Simulation summary

Formula  Symmetry  Case  measured  Functional  Remark  Electron affinity [eV]
monoclinic Ga₃AlN₄  Cm  (010) face, 4.7 Å film  -  PBEsol  -  4.12
orthorhombic Mg₂ZnO₃  Immm  (010) face, 8.6 Å film  -  PBE+D4  -  2.65
rhombohedral PbSnI₆  R3  2D sheet, 2 layers  -  r²SCAN+D3(BJ)  -  5.32
ZnBr₂  -  2D sheet  -  PBEsol  -  3.47
tetragonal K₂HgO₂  I4/mmm  (100) face, 7.8 Å film  -  PBE+D3(BJ)  -  1.50
rhombohedral GeSb₂SeTe₃  R3m  2D sheet, 1 layer  -  rev-vdW-DF2  doubtful  4.37
θ-Al₂O₃  C2/m  (100) face, 11.6 Å film  Al2O3 (amorphous): electron affinity 3 eV  HSE06@PBE  -  2.22
alpha-PbO2-type SnO₂  Pbcn  (010) face, 8.7 Å film  SnO2 (P42/mnm): electron affinity 4.8 eV  revPBE+D3(BJ)  -  6.10
SnSiO4  Cmmm  (010) surface, 12.9 Å film  -  PBE  -  5.69
rhombohedral Al₂PSb  R3m  (112̄0) face, 4.1 Å film  -  PBE  -  3.49
Na3I2Br  P-6m2  (11-20) surface, 4.3 Å film  -  PBEsol  -  2.45
monoclinic WMoS₄  Cm  2D sheet, 2 layers  -  r²SCAN+rVV10  doubtful  4.24
CdI2-type HfS₂  -  2D sheet, 2 layers  -  LDA  -  5.50
tetragonal LiGaO₂  P4₁2₁2  (001) face, 6.4 Å film  -  LDA  -  4.05
trigonal SrCa₂F₆  P3̄m1  (101̄0) face, 13.6 Å film  -  PBEsol  -  1.29
rhombohedral Al₄P₂AsSb  R3m  (112̄0) face, 4.1 Å film  -  HSE06  -  3.48
rhombohedral BiSbTe₃  R3m  2D sheet, 3 layers  -  HSE06@PBE  doubtful  4.31
rhombohedral MgSnSSe  R3m  (112̄0) face, 7.8 Å film  -  vdW-DF2  -  3.34
monoclinic LuNbO₄  P2/c  (001) face, 10.4 Å film  -  r²SCAN+rVV10  -  3.82
Na2HCl  -  (11-20) film, about 7 Å thick ({110} on the underlying cubic axes), with I for the outermost Cl  -  PBE  -  1.99
SnSe₂  -  2D sheet  -  LDA  -  5.47
Ca2Cl3Br  P-6m2  (11-20) surface, 11.8 Å film  -  PBEsol  -  2.12
rhombohedral In₂CS  R3m  (112̄0) face, 5.8 Å film  -  LDA  -  4.67
trigonal CuInP₂Se₆  P3̄1c  2D sheet, 1 layer  -  PBE+D3(BJ)  -  4.39